Calculated properties

- fcc Cu(111) / 1 atomic plane of hcp Ru(0001) / fcc Cu(111) junction, layers named in order from the bottom, domain matching 13:12:13 in surface cells, strain within 1.8%, close-packed rows offset in azimuth by 16° then 16° relative to the preceding layer, two leads crystallographically aligned: r2SCAN + Landauer transport (remark: this method missed its lab check on sharp joins of pure metals; an idealized interface; a layer is distorted or partly rebuilt; it has moments that may be an artifact; a lower structure may exist) specific resistance of one spin channel alone (spin up) 0.771 fΩ m², specific resistance of one spin channel alone (spin down) 0.982 fΩ m²
- Ge dangling bond with three Ge back-bonds in the near-interface region of Ge(001) covered by GeO$_{2}$, 1.5 Å into the Ge from interface 2, total charge +1, reaction: Ge-H + H on an anion → bare Ge + H2: HSE06 + transition-state theory with a kT/h prefactor (remark: one path at one site in one model; the reactants have a lower arrangement; not checked against measurements) log10 of the zero-point-corrected forward rate per second (at 125 °C) 2.6, log10 of the zero-point-corrected forward rate per second (at 400 °C) 7.1
- an isolated pair of neutral Ca and Zr atoms, lowest electronic state found, spin-unrestricted: scalar-relativistic r2SCAN expectation value of S² (2 Å apart) 6.06, expectation value of S² (2.2 Å apart) 6.23, expectation value of S² (2.4 Å apart) 6.39, expectation value of S² (2.6 Å apart) 6.48
- CaHg2 (P6/mmm), r2SCAN structure: PBEsol + Boltzmann transport with a constant mean free path (remark: the same calculation in r2SCAN missed its lab check) apparent carrier density from the size of the mean Hall coefficient at 295 K 2.50 ×10²² cm⁻³, Hall mobility at 295 K per nm of mean free path 1.63 cm²/(V s)
- a-InGaZnO (In:Ga:Zn = 1:3:6), O atom (of a hydroxyl; neighbours Zn at 2.02 Å (which has 4 O), In at 2.20 Å (6 O), In at 2.26 Å (6 O); H at 1.002 Å; 1.0 Å from the defect) at interstitial H (charge -1; as a hydroxyl; nearest metals Zn at 2.4 Å, Zn at 2.7 Å, In at 2.7 Å, In at 2.7 Å and In at 2.8 Å): HSE06 ΔSCF on r2SCAN geometries (remark: a learned potential made the glass; metals trap two of the electrons, and in HSE06 such forms are almost never as stable as charge +1; includes a lasting rearrangement of the glass; without the cell's charged background, about 0.2 eV higher per unit of positive charge) core-level O 1s binding-energy shift (relative to its element's mean in the defect-free film) 0.62 eV
- gas-phase reaction BH3(thf) → BH3 + THF, thf: tetrahydrofuran: PBE0-D3(BJ) B-O distance to the leaving ligand in the reactant 1.613 Å, total Wiberg-Mayer bond order to the leaving ligand 0.62, relaxed force constant of the bond that breaks 154 N/m, Bader charge on the leaving ligand in the reactant 0.04 e, electronic dissociation energy to unrelaxed fragments 158 kJ/mol
- reaction SOBr$_{2}$⁺(g) → SBr$_{2}$(g) + O⁺(g): ωB97M-V//ωB97X-D3(BJ) (remark: not checked against measurements) dissociation energy at 0 K 7.68 eV
- monoclinic Hf$_{0.5}$Zr$_{0.5}$O$_{2}$, space group P21/c, doped with cadmium (3.12% of cation sites) and containing 1.56% compensating oxygen vacancies, zero external stress, random alloy modelled by one Zr$_{16}$Hf$_{15}$CdO$_{63}$ SQS: r2SCAN+rVV10 density 7.840 g/cm³, effective polar phonon frequency 346 cm-1
- a-InGaZnO (In:Ga:Zn = 3:1:2), H atom (of a hydroxyl; nearest O at 0.981 and 2.01 Å; its O has In at 2.17 Å (which has 6 O), In at 2.19 Å (5 O)) at interstitial H (charge -1; as a hydroxyl; nearest metals In at 2.6 Å, In at 2.7 Å, In at 3.0 Å, In at 3.0 Å and In at 3.1 Å): r2SCAN (remark: such values missed their lab check, which had only other elements; a learned potential made the glass; the structure isn't a minimum in HSE06; it may ionize in a larger cell; metals trap two of the electrons, and in HSE06 such forms are almost never as stable as charge +1; includes a lasting rearrangement of the glass) quadrupole coupling C_Q of ²H 0.250 MHz, field-gradient asymmetry η 0.03
- CH$_{2}$CHCCH/PtSi(011), Si-terminated, axes b < a < c: optB88-vdW//rev-vdW-DF2 (remark: the same calculation in rev-vdW-DF2 missed its lab check on binding energies) harmonic free energy of adsorption at 10 Pa (200 °C) -1.40 eV, harmonic free energy of adsorption at 10 Pa (300 °C) -1.10 eV, harmonic free energy of adsorption at 10 Pa (400 °C) -0.82 eV
- gas-phase dissociation Au(N2)⁺ (rearranged) → Au + N2⁺: ωB97M-V//ωB97X-D3(BJ) (remark: not checked against measurements; unsure, as CCSD(T) disagrees) dissociation energy at 0 K 8.06 eV
- Pca2₁ HfO$_{2}$ with 12.5% Dy on cation sites, compensated by vacancies on 3.12% of O sites, stress-free, one SQS (Hf$_{28}$Dy$_{4}$O$_{62}$), homogeneous switching, polar layers become spacers and spacers become polar: PBEsol (remark: not checked against measurements) switching barrier 47.1 meV per formula unit, energy of the reversed state relative to the start, with the dopants left in place 41.7 meV per formula unit, spontaneous polarization (half the charge switched along c) 42.6 μC/cm²
- aqueous [Cu(C$_{2}$O$_{4}$)(H$_{2}$O)$_{4}$] complex, octahedral, doublet, ligand bound by 2 carboxyl O; ligand, in any protonation state: oxalate: B3LYP-D4/C-PCM with no outer waters highest harmonic wavenumber 3845 cm-1
- interstitial H near the interface of Si$_{3}$N$_{4}$ with GaN of either polarity, in amorphous Si$_{3}$N$_{4}$, 0.9 Å from interface 2 with N-face GaN(000$\bar{1}$), bonded to 1 N in charge state +1 and to 1 Si in charge state -1: HISS (remark: one site in one model; a metastable level in HSE06; the same calculation in HSE06 missed its lab check) transition level above valence band of GaN (0/-1) 1.71 eV
- isolated TiO$_{2}$(101) slab of 4 cation layers cleaved from bulk anatase (I41/amd), (2×1) cell, 4 HF(ads)/39 Å² on each side: r2SCAN+rVV10 (remark: not checked against measurements) surface energy (mean of both faces, relative to the crystal and free HF at 0 K) -1.0 J/m², energy change from the bare film (per HF taken up, negative if favorable) -1.135 eV
- Si (Fd$\bar{3}$m), Ga substituting for Si at the 30° Shockley partial, Burgers vector 1/6⟨112⟩, line along ⟨110⟩, glide plane (111), core structure: glide set, with its core atoms paired along the line, one defect per 15.4 Å of line: HSE06 on r2SCAN geometries (remark: the same calculation in r2SCAN missed its lab check) binding energy to the dislocation (positive if they attract, charge -1) 0.27 eV
- gas-phase dissociative ionization e⁻ + ScH(vinyl)2 → Sc(vinyl)2 + H⁺ + 2 e⁻: B2GP-PLYP-D3(BJ)//ωB97X-D3(BJ) (remark: not checked against measurements) thermochemical threshold energy at 0 K 16.76 eV
- the gas-phase oxidative addition IrCp(CO) + H2 → IrH2Cp(CO): CCSD(T)//ωB97X-D3(BJ) (remark: the same calculation in ωB97M-V missed its lab check on transition metals' reaction enthalpies; strong spin-orbit coupling is left out) reaction enthalpy at 298 K -260.9 kJ/mol
- baddeleyite-type HfO$_{2}$, O vacancy defect, at the O site with 3 Hf neighbors (average distance 2.08 Å), spin moment 1 μB in the +1 charge state and 0 μB in the 0 charge state, with the 0 charge state in a metastable structure: DD-r2SCAN (remark: such values missed their lab check) relaxation energy (charge +1, from the geometry of charge 0) 1.10 eV, Huang Rhys factor (charge +1, from the geometry of charge 0) 36, effective phonon energy (charge +1, along the +1/0 configuration coordinate) 25 meV, relaxation energy (charge 0, from the geometry of charge +1) 1.02 eV, Huang Rhys factor (charge 0, from the geometry of charge +1) 35, effective phonon energy (charge 0, along the +1/0 configuration coordinate) 23 meV
- a-SiO$_{2}$ terminated by OH at an areal density of 4.1 nm⁻², band of the O-H stretch of weakly hydrogen-bonded OH bonded to Si (one mode per cell) at the reacting site after the step O-H* + SiMe3Cl → O-SiMe2Cl* + CH4, cell area 1.5 nm²: PBEsol (remark: one small patch, and a learned potential made the glass; the product may have lower forms) mean length of the stretching bonds 0.989 Å
- aqueous-phase reaction between H$_{2}$O and SiBr(SiH$_{3}$)$_{3}$ forming HBr and Si(OH)(SiH$_{3}$)$_{3}$, non-ionized species at 1 mol·L⁻¹ in pure water, solvent not modeled explicitly: DLPNO-CCSD(T)/CBS//B3LYP-D4 plus ωB97M-V/SMD solvation (remark: checked against only a few measurements) Gibbs energy of reaction at 25 °C 30.1 kJ/mol
- formation of RhH$_{2}$(OH)(CO)$_{3}$ from RhH(CO)$_{3}$ and H$_{2}$O by gas-phase oxidative addition: ωB97M-V//ωB97X-D3(BJ) (remark: this method missed its lab check on activation energies) activation enthalpy at 298 K (from separated reactants, singlet path) 156.6 kJ/mol
- overall reaction MoBr$_{4}$(g) + 2 BH$_{3}$(g) → Mo(s) + 2 BHBr$_{2}$(g) + 2 H$_{2}$(g): ωB97M-V with measured sublimation enthalpies (remark: this method missed its lab check) reaction enthalpy at 298 K -3.17 eV
- anatase TiO2 with 1 La for Ti and 1 interstitial H in 16 formula units, lowest arrangement found, stress-free, space group Pm, the ideal anatase cell's axes a ≤ b: LDA (remark: the same calculation in r2SCAN+rVV10 missed its lab check) soft-mode frequency along a 74 cm-1, soft-mode frequency along b 255 cm-1, soft-mode frequency along c 329 cm-1, soft-mode share of the ionic permittivity along a 0.10, soft-mode share of the ionic permittivity along b 0.26, soft-mode share of the ionic permittivity along c 0.12
- amorphous In-Ga-Zn oxide (In:Ga:Zn = 2:1:1), O atom (neighbours Zn at 1.92 Å (which has 3 O), In at 2.10 Å (5 O), In at 2.12 Å (6 O); 2.68 Å from the defect) at interstitial H (charge -1; as H on metal; nearest metals Zn at 1.7 Å, Zn at 1.7 Å, In at 2.5 Å, Ga at 3.0 Å and Zn at 3.2 Å): LAK on r2SCAN geometries (remark: such values missed their lab check; a learned potential made the glass; usually not the lowest form at this charge) quadrupole coupling C_Q of ¹⁷O 4.43 MHz, field-gradient asymmetry η 0.45
- rutile TiO2 with 1 In for Ti and 1 P for Ti in 8 formula units, lowest arrangement found, stress-free, space group Cm, the ideal rutile cell's axes a ≤ b: PBEsol (remark: not checked against measurements; the cell is polar, so this may be a frozen ferroelectric's response; undoped rutile TiO2 comes out much too soft; includes local shifts around the defects) ionic polarization from formal charges 22.1 μC/cm²
- two-atom system of uncharged Rb and Pd in free space, lowest electronic state found, relative to the separated-atom limit: scalar-relativistic LDA (remark: not checked against measurements) interaction energy (2.2 Å apart) -1.609 eV, interaction energy (2.4 Å apart) -1.906 eV
- gas-phase reaction AlCl2(NHtBu) → AlCl2 + NHtBu: ωB97M-V//PBE0-D3(BJ) (remark: not checked against measurements) bond dissociation enthalpy at 298 K 424.2 kJ/mol, Gibbs energy of reaction at 298 K and 1 bar 368 kJ/mol, Gibbs energy of reaction at 500 K and 1 bar 327 kJ/mol, Gibbs energy of reaction at 700 K and 1 bar 287 kJ/mol
- electron-induced loss of a singly charged hydrogen cation from gas-phase AlH$_{2}$I leaving neutral AlHI and 2 free electrons: r2SCAN-D4//ωB97X-D3(BJ) (remark: not checked against measurements) thermochemical threshold energy at 0 K 16.91 eV
- GaN, Ga vacancy defect, charge -2, spin 1/2, about Cs symmetry, nucleus: N with 3 Ga at 1.84 to 1.85 Å, 3.53 Å from the atom with the most spin, mean of 3 alike: r2SCAN on HSE06 geometries quadrupole coupling eQVzz/h of ¹⁴N -2.26 MHz, net spin on the atom (in its Voronoi cell) 0.035 electrons
- ScRuP (P$\bar{6}$2m), relaxed using the r2SCAN functional: HSE06 + Boltzmann transport with a constant mean free path (remark: not checked against measurements) transverse orbital magnetoresistance Δρ/ρ (averaged over three axes, with field times mean free path at 100 T nm) 0.51 %, transverse orbital magnetoresistance Δρ/ρ (averaged over three axes, with field times mean free path at 1000 T nm) 33 %, longitudinal orbital magnetoresistance Δρ/ρ (averaged over three axes, with field times mean free path at 100 T nm) 0.47 %, longitudinal orbital magnetoresistance Δρ/ρ (averaged over three axes, with field times mean free path at 1000 T nm) 25 %
- Si$_{3}$H$_{8}$* + I* → SiH$_{3}$SiH$_{2}$SiH$_{2}$* + HI* on Si-terminated TaSi$_{2}$(10$\bar{1}$2): harmonic transition-state theory on r2SCAN+rVV10//rev-vdW-DF2 (remark: the same calculation in rev-vdW-DF2 missed its lab check on barriers; only an estimate, as no saddle converged) log10 of the backward rate constant in s⁻¹ (300 °C, per site at unit coverages) 10.3